Computed values

crystal; symmetry; system; functional; remark; result
breaking of the silicon-silicon bond in Si(SiH₃)F₂-SiH₃ (a molecular model of silicon) by the F⁻ ion in water; -; associative pathway, 2 additional explicit waters, etchant concentration 1 mol/L; PBE0-D3(BJ)/SMD//B3LYP-D4; this method missed its lab check; "Gibbs energy barrier at 25 °C (largest rise from the reactants or any minimum reached first) 63.6 kJ/mol; log10 of the Eyring rate per bond in s⁻¹ (25 °C, 1 mol/L of etchant) 1.7"
V_O near the a-HfO₂/a-Al₂O₃ interface; -; d = 0.1 Å from interface 1 into a-Al₂O₃, first shell 1 Al / 2 Hf; hybrid DFT (HSE06); "one site in one model; the glass itself may hold the carrier; the defect moves or rebonds away from this site; a lower structure may be missing; this method missed its lab check"; "transition level above valence band of amorphous HfO2 (+2/-1) 4.89 eV; transition level below conduction band of amorphous HfO2 (+2/-1) 0.66 eV; transition level above valence band of amorphous Al2O3 (+2/-1) 5.04 eV; transition level below conduction band of amorphous Al2O3 (+2/-1) 0.40 eV"
m-hafnium oxide; -; complex formed by a Sn-on-Hf substitution and interstitial Cu (Sn_Hf–Cuᵢ), q = +1; DFT (r2SCAN); -; "Bader charge of O (mean over 2 atoms 3.1 Å from the defect's centre) -1.32 e; Bader charge of Hf (one atom 3.1 Å from the defect's centre) 2.65 e; Bader charge of Hf (one atom 3.3 Å from the defect's centre) 2.62 e; Bader charge of O (one atom 3.4 Å from the defect's centre) -1.37 e; Bader charge of Hf (one atom 3.7 Å from the defect's centre) 2.62 e"
the reaction cyclo[C(CH3)(SiI3)CHCHCHCH]* → cyclo[C(CH3)(SiI2)CHCHCHCH]* + I* on Si-terminated HfSi(210) (axes b < c < a); -; -; optB88-vdW//rev-vdW-DF2; "not checked against measurements; an adsorbate has partly split"; reaction energy (each species adsorbed separately) -1.64 eV
SiO₂(101) (α-cristobalite, 4.9 single silanols/nm²); -; "reaction O-Y(MeCp)2* + H2O → O-Y(MeCp)(OH)* + MeCpH (co-reactant's ligand exchange; following O-H* + Y(MeCp)3 → O-Y(MeCp)2* + MeCpH; the grafted Y is bonded to one O and one OH of the surface), periodic cell with a 1.63 nm² cross section"; HSE06-D3(BJ)//r2SCAN+rVV10; "r2SCAN+rVV10 missed its lab check on barriers; the path ends above the lowest product, and the step's own rise may be far lower"; overall barrier (largest rise from any state to a later one, desorption included) 1.72 eV
Al₂O₃ on In₃GaZn₂O₈ (both amorphous); -; "O atom (bonded to 1 C at 1.30 Å and 1 In at 2.22 Å with an angle of 110°; bonded to the added C; 1.4 Å into the amorphous In3GaZn2O8 from the interface) at C on O's site with added H (charge +7; 0.6 Å into the amorphous In3GaZn2O8 from the interface) in a stack"; r2SCAN ΔSCF on HSE06 geometries; "atoms' shifts narrowly missed their lab check; one small model of the interface; includes a wider rearrangement of the stack; an unsure alignment; atoms move off their sites"; core-level O 1s binding-energy shift (relative to the same atom without the defect) 2.44 eV
cubic BAs; F-43m; Si on As's site next to interstitial H, in its lowest form at each charge; DD-r2SCAN; "the pair may not be bound; not checked against measurements"; "transition level above valence band (0/-2) 1.80 eV; pressure coefficient of the transition level's height above the valence band (0/-2) 1 meV/GPa; pressure coefficient of the transition level's depth below the conduction band (0/-2) -8 meV/GPa"
protonolysis reaction NbI₅ + CH₃CH(CH₃)OH → Nb(CH₃CH(CH₃)O)I4 + HI in the gas phase; -; -; PW6B95-D3(BJ)//ωB97X-D3(BJ); the same calculation in ωB97M-V missed its lab check on activation energies; activation enthalpy at 298 K (from separated reactants, singlet path) -1.5 kJ/mol